Relaxed structures from a DFT study of an ordered alloy with Al on 1 of 8 In sites in InP (F-43m); neutral In7AlP8 cell of symmetry F-43m, in tension along [111]

They can include metastable forms, forms that only their symmetry keeps from distorting, and reference structures, such as a clean host or a free molecule. Many lattices were held, and may come from another functional.

The crystal with its guest (In7AlP8), relaxed in r2SCAN with its tensile strain held at 1% and its other strains free:
{"group": "R3m", "cell": {"a": 8.256, "c": 20.467}, "sites": [["Al", "3a", 0, 0, 0], ["In", "3a", 0, 0, 0.5004], ["In", "9b", 0.0006, 0.5003, 0.0002], ["In", "9b", 0.1671, 0.3342, 0.8338], ["P", "3a", 0, 0, 0.119], ["P", "3a", 0, 0, 0.6246], ["P", "9b", 0.0001, 0.5, 0.1247], ["P", "9b", 0.0148, 0.5074, 0.6266]]}

The crystal with its guest (In7AlP8), relaxed in r2SCAN with its tensile strain held at 2.5% and its other strains free:
{"group": "R3m", "cell": {"a": 8.229, "c": 20.771}, "sites": [["Al", "3a", 0, 0, 0.0001], ["In", "3a", 0, 0, 0.5009], ["In", "9b", 0.0006, 0.5003, 0.0008], ["In", "9b", 0.1672, 0.3345, 0.8342], ["P", "3a", 0, 0, 0.1184], ["P", "3a", 0, 0, 0.6243], ["P", "9b", 0.0001, 0.5, 0.1244], ["P", "9b", 0.0146, 0.5073, 0.6261]]}

The crystal with its guest (In7AlP8), relaxed in r2SCAN with its tensile strain held at 5% and its other strains free:
{"group": "R3m", "cell": {"a": 8.189, "c": 21.277}, "sites": [["Al", "3a", 0, 0, 0.9999], ["In", "3a", 0, 0, 0.5018], ["In", "9b", 0.0004, 0.5002, 0.0017], ["In", "9b", 0.1674, 0.3348, 0.8347], ["P", "3a", 0, 0, 0.1175], ["P", "3a", 0, 0, 0.6237], ["P", "9b", 0.0001, 0.5001, 0.1239], ["P", "9b", 0.0142, 0.5071, 0.6255]]}

The crystal with its guest (In7AlP8), relaxed in r2SCAN with its tensile strain held at 7.5% and its other strains free:
{"group": "R3m", "cell": {"a": 8.158, "c": 21.784}, "sites": [["Al", "3a", 0, 0, 0.0001], ["In", "3a", 0, 0, 0.4977], ["In", "9b", 0.0017, 0.5008, 0.4984], ["In", "9b", 0.1669, 0.3338, 0.3313], ["P", "3a", 0, 0, 0.3766], ["P", "3a", 0, 0, 0.8826], ["P", "9b", 0.1668, 0.3335, 0.2099], ["P", "9b", 0.1737, 0.3475, 0.7081]]}

The crystal with its guest (In7AlP8), relaxed in r2SCAN with its tensile strain held at 10% and its other strains free:
{"group": "R3m", "cell": {"a": 8.132, "c": 22.29}, "sites": [["Al", "3a", 0, 0, 0.9993], ["In", "3a", 0, 0, 0.5029], ["In", "9b", 0.0003, 0.5002, 0.0025], ["In", "9b", 0.1677, 0.3353, 0.835], ["P", "3a", 0, 0, 0.117], ["P", "3a", 0, 0, 0.6233], ["P", "9b", 0.0004, 0.5002, 0.1233], ["P", "9b", 0.0137, 0.5068, 0.625]]}

The crystal with its guest (In7AlP8), relaxed in r2SCAN with its tensile strain held at 12.5% and its other strains free:
{"group": "R3m", "cell": {"a": 8.116, "c": 22.797}, "sites": [["Al", "3a", 0, 0, 0.9982], ["In", "3a", 0, 0, 0.503], ["In", "9b", 0.0002, 0.5001, 0.0028], ["In", "9b", 0.1678, 0.3356, 0.8346], ["P", "3a", 0, 0, 0.1173], ["P", "3a", 0, 0, 0.6233], ["P", "9b", 0.0006, 0.5003, 0.1235], ["P", "9b", 0.0132, 0.5066, 0.6252]]}

The crystal with its guest (In7AlP8), relaxed in r2SCAN with its tensile strain held at 15% and its other strains free:
{"group": "R3m", "cell": {"a": 8.107, "c": 23.304}, "sites": [["Al", "3a", 0, 0, 0.0029], ["In", "3a", 0, 0, 0.4971], ["In", "9b", 0, 0.5, 0.9973], ["In", "9b", 0.0024, 0.5012, 0.4993], ["P", "3a", 0, 0, 0.3765], ["P", "3a", 0, 0, 0.8816], ["P", "9b", 0.1671, 0.3341, 0.2097], ["P", "9b", 0.1732, 0.3464, 0.7077]]}

The crystal with its guest (In7AlP8), relaxed in r2SCAN with its tensile strain held at 17.5% and its other strains free:
{"group": "R3m", "cell": {"a": 8.107, "c": 23.81}, "sites": [["Al", "3a", 0, 0, 0.0049], ["In", "3a", 0, 0, 0.4975], ["In", "9b", 0.0005, 0.5003, 0.9978], ["In", "9b", 0.0022, 0.5011, 0.5002], ["P", "3a", 0, 0, 0.376], ["P", "3a", 0, 0, 0.8797], ["P", "9b", 0.1672, 0.3344, 0.2093], ["P", "9b", 0.1729, 0.3458, 0.7067]]}

The crystal with its guest (In7AlP8), relaxed in r2SCAN with its tensile strain held at 20% and its other strains free:
{"group": "R3m", "cell": {"a": 8.122, "c": 24.317}, "sites": [["Al", "3a", 0, 0, 0.9915], ["In", "3a", 0, 0, 0.5014], ["In", "9b", 0.1674, 0.3348, 0.3348], ["In", "9b", 0.1675, 0.335, 0.8319], ["P", "3a", 0, 0, 0.1236], ["P", "3a", 0, 0, 0.6247], ["P", "9b", 0.0012, 0.5006, 0.1249], ["P", "9b", 0.0112, 0.5056, 0.6281]]}

The crystal with its guest (In7AlP8), relaxed in r2SCAN with its tensile strain held at 18.75% and its other strains free:
{"group": "R3m", "cell": {"a": 8.115, "c": 24.063}, "sites": [["Al", "3a", 0, 0, 0.0067], ["In", "3a", 0, 0, 0.498], ["In", "9b", 0.0009, 0.5004, 0.998], ["In", "9b", 0.0022, 0.5011, 0.5009], ["P", "3a", 0, 0, 0.3757], ["P", "3a", 0, 0, 0.8783], ["P", "9b", 0.1672, 0.3345, 0.2088], ["P", "9b", 0.1726, 0.3452, 0.706]]}

The crystal with its guest (In7AlP8), relaxed in r2SCAN with its tensile strain held at 16.31% and its other strains free:
{"group": "R3m", "cell": {"a": 8.107, "c": 23.569}, "sites": [["Al", "3a", 0, 0, 0.9956], ["In", "3a", 0, 0, 0.5027], ["In", "9b", 0.1668, 0.3337, 0.3359], ["In", "9b", 0.1678, 0.3357, 0.8336], ["P", "3a", 0, 0, 0.1195], ["P", "3a", 0, 0, 0.6238], ["P", "9b", 0.0009, 0.5005, 0.1239], ["P", "9b", 0.0125, 0.5062, 0.6262]]}

The crystal with its guest (In7AlP8), relaxed in PBEsol with its tensile strain held at 1% and its other strains free:
{"group": "R3m", "cell": {"a": 8.22, "c": 20.382}, "sites": [["Al", "3a", 0, 0, 0.9999], ["In", "3a", 0, 0, 0.4996], ["In", "9b", 0.001, 0.5005, 0.4995], ["In", "9b", 0.1671, 0.3341, 0.3331], ["P", "3a", 0, 0, 0.3753], ["P", "3a", 0, 0, 0.8808], ["P", "9b", 0.1667, 0.3333, 0.2086], ["P", "9b", 0.1737, 0.3475, 0.7069]]}

The crystal with its guest (In7AlP8), relaxed in PBEsol with its tensile strain held at 2.5% and its other strains free:
{"group": "R3m", "cell": {"a": 8.193, "c": 20.685}, "sites": [["Al", "3a", 0, 0, 0.0002], ["In", "3a", 0, 0, 0.501], ["In", "9b", 0.0007, 0.5003, 0.0008], ["In", "9b", 0.1672, 0.3345, 0.8343], ["P", "3a", 0, 0, 0.1187], ["P", "3a", 0, 0, 0.6242], ["P", "9b", 0, 0.5, 0.1243], ["P", "9b", 0.0139, 0.507, 0.626]]}

The crystal with its guest (In7AlP8), relaxed in PBEsol with its tensile strain held at 5% and its other strains free:
{"group": "R3m", "cell": {"a": 8.154, "c": 21.19}, "sites": [["Al", "3a", 0, 0, 0.0002], ["In", "3a", 0, 0, 0.5018], ["In", "9b", 0.0006, 0.5003, 0.0016], ["In", "9b", 0.1674, 0.3348, 0.8347], ["P", "3a", 0, 0, 0.118], ["P", "3a", 0, 0, 0.6237], ["P", "9b", 0.0001, 0.5001, 0.1238], ["P", "9b", 0.0136, 0.5068, 0.6253]]}

The crystal with its guest (In7AlP8), relaxed in PBEsol with its tensile strain held at 7.5% and its other strains free:
{"group": "R3m", "cell": {"a": 8.117, "c": 21.694}, "sites": [["Al", "3a", 0, 0, 0.0001], ["In", "3a", 0, 0, 0.5025], ["In", "9b", 0.0005, 0.5003, 0.0022], ["In", "9b", 0.1675, 0.335, 0.8351], ["P", "3a", 0, 0, 0.1175], ["P", "3a", 0, 0, 0.6233], ["P", "9b", 0.0002, 0.5001, 0.1233], ["P", "9b", 0.0133, 0.5067, 0.6249]]}

The crystal with its guest (In7AlP8), relaxed in PBEsol with its tensile strain held at 10% and its other strains free:
{"group": "R3m", "cell": {"a": 8.093, "c": 22.199}, "sites": [["Al", "3a", 0, 0, 0.9996], ["In", "3a", 0, 0, 0.5029], ["In", "9b", 0.0006, 0.5003, 0.0027], ["In", "9b", 0.1677, 0.3354, 0.8352], ["P", "3a", 0, 0, 0.1171], ["P", "3a", 0, 0, 0.623], ["P", "9b", 0.0003, 0.5001, 0.1232], ["P", "9b", 0.0131, 0.5066, 0.6247]]}

The crystal with its guest (In7AlP8), relaxed in PBEsol with its tensile strain held at 12.5% and its other strains free:
{"group": "R3m", "cell": {"a": 8.07, "c": 22.703}, "sites": [["Al", "3a", 0, 0, 0.999], ["In", "3a", 0, 0, 0.5032], ["In", "9b", 0.0005, 0.5002, 0.003], ["In", "9b", 0.1678, 0.3355, 0.8351], ["P", "3a", 0, 0, 0.1172], ["P", "3a", 0, 0, 0.6229], ["P", "9b", 0.0005, 0.5002, 0.1231], ["P", "9b", 0.0128, 0.5064, 0.6247]]}

The crystal with its guest (In7AlP8), relaxed in PBEsol with its tensile strain held at 15% and its other strains free:
{"group": "R3m", "cell": {"a": 8.061, "c": 23.208}, "sites": [["Al", "3a", 0, 0, 0.0018], ["In", "3a", 0, 0, 0.4968], ["In", "9b", 0.0022, 0.5011, 0.4988], ["In", "9b", 0.1667, 0.3335, 0.3306], ["P", "3a", 0, 0, 0.3768], ["P", "3a", 0, 0, 0.882], ["P", "9b", 0.1671, 0.3341, 0.2101], ["P", "9b", 0.1729, 0.3459, 0.7082]]}

The crystal with its guest (In7AlP8), relaxed in PBEsol with its tensile strain held at 20% and its other strains free:
{"group": "R3m", "cell": {"a": 8.071, "c": 24.217}, "sites": [["Al", "3a", 0, 0, 0.0056], ["In", "3a", 0, 0, 0.4978], ["In", "9b", 0.0007, 0.5004, 0.9981], ["In", "9b", 0.0018, 0.5009, 0.5009], ["P", "3a", 0, 0, 0.3759], ["P", "3a", 0, 0, 0.8783], ["P", "9b", 0.1674, 0.3349, 0.209], ["P", "9b", 0.1724, 0.3448, 0.7062]]}

The crystal with its guest (In7AlP8), relaxed in PBEsol with its tensile strain held at 18.75% and its other strains free:
{"group": "R3m", "cell": {"a": 8.063, "c": 23.965}, "sites": [["Al", "3a", 0, 0, 0.0045], ["In", "3a", 0, 0, 0.4973], ["In", "9b", 0.0004, 0.5002, 0.9978], ["In", "9b", 0.0021, 0.501, 0.5003], ["P", "3a", 0, 0, 0.3761], ["P", "3a", 0, 0, 0.8796], ["P", "9b", 0.1674, 0.3347, 0.2093], ["P", "9b", 0.1726, 0.3451, 0.7068]]}

The crystal with its guest (In7AlP8), relaxed in PBEsol with its tensile strain held at 17.5% and its other strains free:
{"group": "R3m", "cell": {"a": 8.059, "c": 23.712}, "sites": [["Al", "3a", 0, 0, 0.0038], ["In", "3a", 0, 0, 0.497], ["In", "9b", 0.0002, 0.5001, 0.9973], ["In", "9b", 0.0022, 0.5011, 0.4997], ["P", "3a", 0, 0, 0.3764], ["P", "3a", 0, 0, 0.8804], ["P", "9b", 0.1673, 0.3345, 0.2097], ["P", "9b", 0.1726, 0.3452, 0.7074]]}

The crystal with its guest (In7AlP8), relaxed in RPBE with its tensile strain held at 1% and its other strains free:
{"group": "R3m", "cell": {"a": 8.403, "c": 20.831}, "sites": [["Al", "3a", 0, 0, 0.0001], ["In", "3a", 0, 0, 0.5004], ["In", "9b", 0.0005, 0.5002, 0.0002], ["In", "9b", 0.167, 0.3339, 0.8337], ["P", "3a", 0, 0, 0.1188], ["P", "3a", 0, 0, 0.6247], ["P", "9b", 0.0002, 0.5001, 0.1248], ["P", "9b", 0.0154, 0.5077, 0.6267]]}

The crystal with its guest (In7AlP8), relaxed in RPBE with its tensile strain held at 2.5% and its other strains free:
{"group": "R3m", "cell": {"a": 8.38, "c": 21.141}, "sites": [["Al", "3a", 0, 0, 0.0001], ["In", "3a", 0, 0, 0.5008], ["In", "9b", 0.0004, 0.5002, 0.0007], ["In", "9b", 0.167, 0.3341, 0.834], ["P", "3a", 0, 0, 0.1184], ["P", "3a", 0, 0, 0.6243], ["P", "9b", 0.0002, 0.5001, 0.1244], ["P", "9b", 0.0153, 0.5076, 0.6263]]}

The crystal with its guest (In7AlP8), relaxed in RPBE with its tensile strain held at 5% and its other strains free:
{"group": "R3m", "cell": {"a": 8.345, "c": 21.656}, "sites": [["Al", "3a", 0, 0, 0.9999], ["In", "3a", 0, 0, 0.5016], ["In", "9b", 0.0005, 0.5002, 0.0014], ["In", "9b", 0.1673, 0.3345, 0.8344], ["P", "3a", 0, 0, 0.1177], ["P", "3a", 0, 0, 0.624], ["P", "9b", 0.0003, 0.5002, 0.124], ["P", "9b", 0.015, 0.5075, 0.6258]]}

The crystal with its guest (In7AlP8), relaxed in RPBE with its tensile strain held at 7.5% and its other strains free:
{"group": "R3m", "cell": {"a": 8.318, "c": 22.172}, "sites": [["Al", "3a", 0, 0, 0.9997], ["In", "3a", 0, 0, 0.5021], ["In", "9b", 0.0004, 0.5002, 0.0019], ["In", "9b", 0.1672, 0.3345, 0.8344], ["P", "3a", 0, 0, 0.1175], ["P", "3a", 0, 0, 0.6236], ["P", "9b", 0.0006, 0.5003, 0.1238], ["P", "9b", 0.0148, 0.5074, 0.6256]]}

The crystal with its guest (In7AlP8), relaxed in RPBE with its tensile strain held at 10% and its other strains free:
{"group": "R3m", "cell": {"a": 8.303, "c": 22.688}, "sites": [["Al", "3a", 0, 0, 0.9993], ["In", "3a", 0, 0, 0.5025], ["In", "9b", 0.0003, 0.5001, 0.0021], ["In", "9b", 0.1674, 0.3347, 0.8343], ["P", "3a", 0, 0, 0.1176], ["P", "3a", 0, 0, 0.6236], ["P", "9b", 0.0007, 0.5004, 0.1237], ["P", "9b", 0.0147, 0.5074, 0.6256]]}

The crystal with its guest (In7AlP8), relaxed in RPBE with its tensile strain held at 12.5% and its other strains free:
{"group": "R3m", "cell": {"a": 8.288, "c": 23.203}, "sites": [["Al", "3a", 0, 0, 0.0015], ["In", "3a", 0, 0, 0.4975], ["In", "9b", 0.0014, 0.5007, 0.4995], ["In", "9b", 0.1667, 0.3334, 0.3313], ["P", "3a", 0, 0, 0.3763], ["P", "3a", 0, 0, 0.8819], ["P", "9b", 0.1671, 0.3343, 0.2096], ["P", "9b", 0.174, 0.348, 0.7072]]}

The crystal with its guest (In7AlP8), relaxed in RPBE with its tensile strain held at 17.5% and its other strains free:
{"group": "R3m", "cell": {"a": 8.287, "c": 24.235}, "sites": [["Al", "3a", 0, 0, 0.9955], ["In", "3a", 0, 0, 0.5021], ["In", "9b", 0.1668, 0.3335, 0.3345], ["In", "9b", 0.1674, 0.3348, 0.8314], ["P", "3a", 0, 0, 0.121], ["P", "3a", 0, 0, 0.6247], ["P", "9b", 0.0019, 0.501, 0.1249], ["P", "9b", 0.0143, 0.5072, 0.6282]]}

The crystal with its guest (In7AlP8), relaxed in RPBE with its tensile strain held at 16.25% and its other strains free:
{"group": "R3m", "cell": {"a": 8.284, "c": 23.977}, "sites": [["Al", "3a", 0, 0, 0.0036], ["In", "3a", 0, 0, 0.4977], ["In", "9b", 0.0001, 0.5, 0.9985], ["In", "9b", 0.0015, 0.5008, 0.5012], ["P", "3a", 0, 0, 0.3756], ["P", "3a", 0, 0, 0.88], ["P", "9b", 0.1675, 0.335, 0.2089], ["P", "9b", 0.1739, 0.3478, 0.7058]]}

The crystal with its guest (In7AlP8), relaxed in RPBE with its tensile strain held at 15% and its other strains free:
{"group": "R3m", "cell": {"a": 8.282, "c": 23.719}, "sites": [["Al", "3a", 0, 0, 0.0032], ["In", "3a", 0, 0, 0.4976], ["In", "9b", 0.0001, 0.5001, 0.9981], ["In", "9b", 0.0016, 0.5008, 0.5006], ["P", "3a", 0, 0, 0.3759], ["P", "3a", 0, 0, 0.8806], ["P", "9b", 0.1673, 0.3347, 0.2092], ["P", "9b", 0.1738, 0.3477, 0.7064]]}
